DFT results

We ran r²SCAN+U on orthorhombic Sr3WO6 (tristrontium tungstate) in Cmce and found that its calculated band gap is 3.58 eV. When orthorhombic Y2GaAl5 in Cmcm (spin-orbit: if heavy) is calculated with phonons alone in r²SCAN, at 300 K, the phonon-limited resistivity at 300 K in r2SCAN, with any correction for spin-orbit coupling is 14.35 μΩ cm and the mean free path of electrons at 300 K in r2SCAN, with any correction for spin-orbit coupling is 15.4 nm. When CuInSeS in Pmm2 (temperature: 300) is calculated with Boltzmann equation in the hybrid HSE06, the mean lattice thermal conductivity at 300 K by the Boltzmann equation in HSE06 is 8.03 W/(m K), the lattice thermal conductivity in its worst direction at 300 K by the Boltzmann equation in HSE06 is 6.68 W/(m K), the ratio of the best direction's lattice thermal conductivity to the worst's at 300 K by the Boltzmann equation in HSE06 is 1.34, the mean width of the phonons, as a share of their frequency, in HSE06 at 300 K is 2.7 % and the share of the lattice thermal conductivity that is tunnelling between modes at 300 K by the Boltzmann equation in HSE06 is 0.66 %. When orthorhombic AgNO3 (lunar caustic) in Pbca is calculated with HSE06+D3, the net magnetic moment is 0.00 μB per atom.